DFT results

According to PBEsol, TmCoGe [Pnma] has a V/N of 16 Å³ per atom.